With HSE06 hybrid DFT, we obtain for Ba₂HfSe₄ [P2₁/m] a volume of 34 Å³/atom. Calculations on Ag₂ZnSnS₄ [P4̄2c] with WC (remark: doubtful: it includes the strain energy of another functional's geometry) yield an energy of formation of -0.4 eV/atom.